{"formula": "alpha-germanium", "case": "substitutional barium (Ba_{Ge})", "xc": "DD-RSH-CAM", "distance from the Ba atom to its nearest neighbour, Ge (charge 0) [Å]": 2.87, "displacement of the Ba atom from the lattice site (charge 0) [Å]": 1.41, "distance from the Ba atom to its nearest neighbour, Ge (charge -1) [Å]": 3.11, "displacement of the Ba atom from the lattice site (charge -1) [Å]": 1.40, "distance from the Ba atom to its nearest neighbour, Ge (charge -2) [Å]": 3.12, "displacement of the Ba atom from the lattice site (charge -2) [Å]": 1.40}